Calculations on gaseous Ru(CH3CH(CH3)O)Cp(CO)2 with ωB97X-D3(BJ) yield a μ_tot of 3.90 D. Calculations on a single gas-phase pair of neutral Mn and Te atoms (for the lowest state found, signed by the polarity of the tellurium end) with scalar-relativistic r2SCAN yield a dipole moment at R = 1.3 Å of -0.10 D, a dipole moment at R = 1.4 Å of -0.81 D, a dipole moment at R = 1.5 Å of -1.77 D, a dipole moment at R = 1.6 Å of -2.29 D, a dipole moment at R = 1.8 Å of -3.12 D and a dipole moment at R = 2 Å of -3.91 D. With ωB97X-D3(BJ), we obtain for gaseous WH3Cp (remark: a ground state's spin is unsure) a μ_tot of 4.06 D. With ωB97M-V without VV10//ωB97X-D3(BJ), we obtain for gaseous GaH3(NH3) (name: amminetrihydridogallium) a μ_tot of 4.92 D. With PBE0-D3(BJ), we obtain for gaseous Ca(mmp)2 (mmp: 1-methoxy-2-methyl-2-propoxo) a molecular dipole of 3.33 D, a HOMO level of -5.88 eV, a calculated ε_LUMO − ε_HOMO of 5.43 eV, a zero-point energy (ZPE) of 829.3 kJ mol⁻¹, a standard absolute molar entropy, 298 K of 602 J/(mol K) and a harmonic wavenumber of the most intense infrared absorption of 1142 cm⁻¹. With PBE0-D3(BJ), we obtain for gaseous LiI a molecular dipole of 7.27 D, a HOMO level of -6.36 eV, a calculated ε_LUMO − ε_HOMO of 4.84 eV, a zero-point energy (ZPE) of 3.0 kJ mol⁻¹, a standard absolute molar entropy, 298 K of 232 J/(mol K) and a harmonic wavenumber of the most intense infrared absorption of 501 cm⁻¹. With ωB97X-D3(BJ), we obtain for gaseous MoH(NHSi(OSiH3)3)(CO)5 a μ_tot of 1.89 D. With ωB97M-V without VV10//ωB97X-D3(BJ), we obtain for gaseous Cu(CO)2 (name: dicarbonylcopper) a μ_tot of 0.00 D.